Simulation summary

RPBE run on Pt3Sn/Re/Pd(111) at +0.8% strain, 150 °C finished: d-band centre = -2.78 eV, lowest exchange energy with the second layer = 0.42 eV, CO adsorption energy = -0.832 eV
Our DFT code (PBE) run on Ag3Cu/Pt/Au(111), 200 °C finished: d-band centre = -3.51 eV, lowest exchange energy with the second layer = 0.02 eV, C-O stretch of atop CO = 2024 cm⁻¹, desorption temperature = 328 K
RPBE run on +2% strained Pt₃Rh/Pd/Pt(111) surface at 50 °C finished: d-band centre = -1.97 eV, lowest exchange energy with the second layer = -0.41 eV, CO adsorption energy = -1.80 eV
VASP (RPBE) run on Pt-on-Ir(111) slab (strain −2%, temperature 285 °C) finished: d-band centre = -2.53 eV, lowest exchange energy with the second layer = 0.40 eV, CO adsorption energy = -1.08 eV, M-CO stretch of atop CO = 513 cm⁻¹
Our DFT code (PBE) run on Rh/Ir/Ru(0001) under +1.1% strain finished: d-band centre = -1.91 eV, lowest exchange energy with the second layer = 0.11 eV, overpotential of oxygen reduction = 1.43 V, overpotential of hydrogen evolution = 0.42 V, dissolution potential = 0.72 V
Our DFT code (PBE) run on Rh₃Ni-covered rhodium (111) slab strained by −1% finished: d-band centre = -1.91 eV, lowest exchange energy with the second layer = -0.14 eV, height of OH above the scaling line = -0.03 eV, overpotential of oxygen reduction = 1.41 V
Our DFT code (PBE) run on Pt3Sn/Re/Pt(111) at +2% strain, 50 °C finished: d-band centre = -2.89 eV, lowest exchange energy with the second layer = 0.49 eV, CO adsorption energy = -1.19 eV, M-CO stretch of atop CO = 437 cm⁻¹, C-O stretch of atop CO = 2047 cm⁻¹
RPBE run on Ru(0001)-supported Ir₃Pt finished: d-band centre = -2.12 eV, lowest exchange energy with the second layer = 0.20 eV, height of OH above the scaling line = 0.09 eV
VASP (RPBE) run on Pt overlayer on Rh/Ir(111) held at 110 °C finished: d-band centre = -2.33 eV, lowest exchange energy with the second layer = 0.41 eV, M-CO stretch of atop CO = 475 cm⁻¹, desorption temperature = 283 K, CO coverage = 0.23 ML
Our DFT code (PBE) run on Pd/Rh(111) finished: d-band centre = -2.23 eV, lowest exchange energy with the second layer = 0.42 eV, height of OH above the scaling line = 0.03 eV, overpotential of oxygen reduction = 0.834 V
VASP (RPBE) run on palladium (111) facet at a temperature of 180 °C and a strain of −0.3% finished: d-band centre = -1.55 eV, lowest exchange energy with the second layer = 0.00 eV, M-CO stretch of atop CO = 443 cm⁻¹, desorption temperature = 500 K
VASP (RPBE) run on Pt₃Sn on Pt(111) at 100 °C and −0.7% strain finished: d-band centre = -2.12 eV, lowest exchange energy with the second layer = 0.34 eV, M-CO stretch of atop CO = 484 cm⁻¹, desorption temperature = 345 K, CO coverage = 0.27 ML
VASP (RPBE) run on +1.2% strained Pt₃In/Re/Ir(111) surface at 150 °C finished: d-band centre = -2.68 eV, lowest exchange energy with the second layer = 1.39 eV, CO adsorption energy = -0.695 eV, M-CO stretch of atop CO = 442 cm⁻¹, C-O stretch of atop CO = 2051 cm⁻¹
RPBE run on Pd₃Ag on Ru(0001) at 120 °C and −1.5% strain finished: d-band centre = -2.26 eV, lowest exchange energy with the second layer = 1.84 eV
VASP (RPBE) run on Pt3Ag/Pt(111) finished: d-band centre = -1.94 eV, lowest exchange energy with the second layer = 0.05 eV, overpotential of oxygen reduction = 0.813 V
VASP (RPBE) run on Pd₃Rh on Pt(111) at 200 °C and −1.5% strain finished: d-band centre = -1.74 eV, lowest exchange energy with the second layer = -0.39 eV, CO adsorption energy = -1.88 eV, M-CO stretch of atop CO = 520 cm⁻¹, C-O stretch of atop CO = 2030 cm⁻¹
RPBE run on Rh(111)-supported Rh₃Ag at a temperature of 100 °C finished: d-band centre = -1.67 eV, lowest exchange energy with the second layer = 1.15 eV
VASP (RPBE) run on Pt3Ag/Ir(111) at +2% strain, 110 °C finished: d-band centre = -2.21 eV, lowest exchange energy with the second layer = 0.88 eV, M-CO stretch of atop CO = 477 cm⁻¹, desorption temperature = 344 K, CO coverage = 0.25 ML
VASP (RPBE) run on Ir(111)-supported Pd₃Pt at a temperature of 50 °C finished: d-band centre = -2.06 eV, lowest exchange energy with the second layer = 0.57 eV, M-CO stretch of atop CO = 485 cm⁻¹, desorption temperature = 374 K, CO coverage = 0.32 ML
VASP (RPBE) run on Ag₃Pd on Ag(111) at 170 °C and +1.5% strain finished: d-band centre = -3.55 eV, lowest exchange energy with the second layer = -0.24 eV, CO adsorption energy = -1.02 eV, M-CO stretch of atop CO = 425 cm⁻¹, CO coverage = 0.098 ML
RPBE run on Pt3Ga/Os/Ir(111) at −2% strain, 150 °C finished: d-band centre = -2.78 eV, lowest exchange energy with the second layer = 1.69 eV, CO adsorption energy = -0.826 eV
RPBE run on Rh₃Ni on Ru(0001) at 230 °C and −1.7% strain finished: d-band centre = -1.85 eV, lowest exchange energy with the second layer = 0.50 eV, CO adsorption energy = -1.57 eV
Our DFT code (PBE) run on Ni(111) (ε = −1.3%) finished: d-band centre = -1.61 eV, lowest exchange energy with the second layer = 0.00 eV, height of OH above the scaling line = -0.03 eV, overpotential of oxygen reduction = 1.58 V
Our DFT code (PBE) run on Pd/Ir(111) under −1% strain finished: d-band centre = -2.33 eV, lowest exchange energy with the second layer = 0.57 eV, height of OH above the scaling line = 0.04 eV, overpotential of oxygen reduction = 0.814 V
VASP (RPBE) run on Pt/Co/Ir(111) (ε = −2%, T = 200 °C) finished: d-band centre = -2.52 eV, lowest exchange energy with the second layer = 0.79 eV, C-O stretch of atop CO = 2062 cm⁻¹, desorption temperature = 161 K
RPBE run on iridium sandwich structure with Pd₃Au on top and Ru(0001) as the substrate finished: d-band centre = -2.28 eV, lowest exchange energy with the second layer = 1.24 eV, height of OH above the scaling line = 0.10 eV
Our DFT code (PBE) run on Rh(111) at −1.8% strain, 285 °C finished: d-band centre = -2.04 eV, lowest exchange energy with the second layer = 0.00 eV, CO adsorption energy = -1.79 eV, C-O stretch of atop CO = 2034 cm⁻¹, CO coverage = 0.54 ML
VASP (RPBE) run on Pt-on-Os(0001) slab (strain −2%, temperature 285 °C) finished: d-band centre = -2.60 eV, lowest exchange energy with the second layer = 0.64 eV, CO adsorption energy = -1.14 eV, M-CO stretch of atop CO = 480 cm⁻¹
VASP (RPBE) run on Ni(111)-supported Ni₃Ru at a temperature of 0 °C finished: d-band centre = -1.43 eV, lowest exchange energy with the second layer = -0.02 eV, CO adsorption energy = -1.71 eV, C-O stretch of atop CO = 2017 cm⁻¹
VASP (RPBE) run on Ir3Zn/Os/Ir(111) at +2% strain, 210 °C finished: d-band centre = -1.89 eV, lowest exchange energy with the second layer = 0.01 eV, CO adsorption energy = -1.68 eV, M-CO stretch of atop CO = 479 cm⁻¹, C-O stretch of atop CO = 2027 cm⁻¹
RPBE run on Rh₃Ag-covered iridium (111) slab strained by −1% finished: d-band centre = -1.75 eV, lowest exchange energy with the second layer = 0.25 eV, height of OH above the scaling line = 0.13 eV
RPBE run on Rh₃Ag-covered ruthenium (0001) slab strained by −1% finished: d-band centre = -1.77 eV, lowest exchange energy with the second layer = 0.66 eV, height of OH above the scaling line = 0.04 eV